DFT results

At the rev-vdW-DF2 level, InSnSb (indium tin antimonide) (P3m1) (under uniaxial strain of +0.75% in the [0001] direction) shows a N(E) within ~0.2 eV of E_F of 0.405 states/eV per atom, a mean Fermi velocity ⟨v_F⟩ of 8.331 10⁵ m/s, an energy relative to the unstrained structure of 0.245 meV atom⁻¹ and an applied uniaxial stress (σ > 0 for tension) of 0.202 GPa.
According to HSE06+D3(BJ), WSSe (R3m) (biaxially strained by +0.5% in the (0001) plane) has a volume of 18 Å3/atom.
According to LMBJ, MgGaAlSe2Te2 (C2) has a m_e* of 0.38 m₀.
At the SOGGA11 level, the Cu-Zr-Bi compound Cu2ZrBi2 (P-3m1) (remark: doubtful: it relaxed to a cell whose proportions differ from the given one's by over 8%) shows a stiffness matrix element C33 of 65.77 GPa, a stiffness matrix element C44 of 21.79 GPa, a Hill-averaged Poisson ratio of 0.371, a v_L (polycrystal) of 3.182 km s⁻¹, a transverse acoustic velocity v_T in polycrystalline form of 1.440 km s⁻¹ and a Debye temperature from elastic constants of 170.3 K.